| formula | symmetry | case | functional | workfunction [eV] |
|---|---|---|---|---|
| Au1 In1 Pr1 | P-62m | (11-21) slab, top layer AuIn, then Pr | r2SCAN meta-GGA | 3.92 |
| GdRh2 | Fd-3m | (311) surface, ending in half a plane of Rh over Gd | r2SCAN meta-GGA | 3.75 |
| Co2CrGa | Fm-3m | (110) surface, ending in Co2CrGa over Co2CrGa | r2SCAN meta-GGA | 4.62 |
| Al1 Fe5 Ti4 | P4/mmm | (1 0 1) slab, top layer TiFe, then TiFe and FeAl | r2SCAN meta-GGA | 3.56 |
| Au1 Ga1 La1 | Imm2 | (0 1 1) slab, top layer Au, then La | r2SCAN meta-GGA | 2.83 |
| Ba2 O6 Ru1 Sr1 | I4/m | (1 0 1) slab, top layer Sr, then O | r2SCAN meta-GGA | 1.05 |
| Co5 Ga2 Sm2 | R-3m | (10-11) slab, top layer Sm, then Co | r2SCAN meta-GGA | 2.92 |
| Al2 Ca3 Pt7 | R-3m | (10-11) slab, top layer half a layer of Ca, then Pt | r2SCAN meta-GGA | 3.33 |
| Bi1 Sr2 | I4/mmm | (1 0 1) slab, top layer Sr, then Bi | r2SCAN+rVV10 | 2.28 |
| C1 Co3 Sc1 | Pm-3m | (1 0 0) slab, top layer ScCo, then Co2C | r2SCAN meta-GGA | 4.39 |
| Si2 Th3 | P4/mbm | (1 1 0) slab, top layer Si, then Th2Si2 | r2SCAN meta-GGA | 4.06 |
| Al7 Si5 U4 | I4/mmm | (1 1 2) slab, top layer Al7 Si5 U4, then Al7 Si5 U4 | r2SCAN meta-GGA | 3.83 |